First-principles data

compound, space group, case, method, remark, result, observed
ordered HfGa0.5Al0.5, Fm-3m, -, MACE-MPA-0 (machine-learned potential), -, softest optical mode frequency at q = 0 (negative if unstable) 116.9 cm⁻¹, -
Ag3PS4 (silver thiophosphate), I-42m, -, hybrid DFT (HSE06), -, softest optical mode frequency at q = 0 (negative if unstable) 16.53 cm⁻¹, -
LaSc2Ga3, P4/mmm, under biaxial strain of +1.6% in the (001) plane, DFT (r2SCAN), -, softest optical mode frequency at q = 0 (negative if unstable) 73.59 cm⁻¹, -
SnHgS2, P3m1, +1% uniaxial strain along [11-20], DFT-PBEsol, doubtful: it relaxed to a cell whose proportions differ from the given one's by over 8%, softest optical mode frequency at q = 0 (negative if unstable) 18.99 cm⁻¹, -
TiGaSi, Cmcm, +1.6% uniaxial strain parallel to [010], hybrid DFT (HSE06), -, softest optical mode frequency at q = 0 (negative if unstable) 102.2 cm⁻¹, -
geversite (platinum diantimonide), -, under biaxial strain of -0.75% in the (001) plane, DFT-PBEsol, -, softest optical mode frequency at q = 0 (negative if unstable) 74.13 cm⁻¹, -
ordered TaAs0.5P0.5, R3m, -, DFT-PBEsol, -, softest optical mode frequency at q = 0 (negative if unstable) 119.3 cm⁻¹, -
Ca3PBr3, Pm-3m, -, DFT (r2SCAN), -, softest optical mode frequency at q = 0 (negative if unstable) 45.95 cm⁻¹; isotropic average of the lattice thermal conductivity tensor at room temperature 2.341 W/mK; Tr(κ_L)/3 at room temperature with zero isotopic mass variance 2.370 W/mK, -
Ca3Sn2O7, Cmmm, -, DFT-PBEsol, -, softest optical mode frequency at q = 0 (negative if unstable) -164.2 cm⁻¹; mean electronic dielectric constant ε_∞ 4.295; orientationally averaged refractive index in the long-wavelength limit 2.072, -
hR24-WB3, R-3m, -, DFT-PBEsol, -, softest optical mode frequency at q = 0 (negative if unstable) 191.8 cm⁻¹, -
CaZrO3 (calcium zirconate), R-3, -, DFT (r2SCAN), -, softest optical mode frequency at q = 0 (negative if unstable) 161.8 cm⁻¹; mean electronic dielectric constant ε_∞ 3.817; orientationally averaged refractive index in the long-wavelength limit 1.954; optical birefringence (extraordinary minus ordinary) -0.130, "CaZrO3 (orthorhombic perovskite, Pnma): refractive index = 2.05 (at 589 nm, least principal value)"
AgGaSe2O8, C2/m, -2% biaxial strain in the (001) plane, DFT-PBEsol, -, softest optical mode frequency at q = 0 (negative if unstable) 37.62 cm⁻¹, -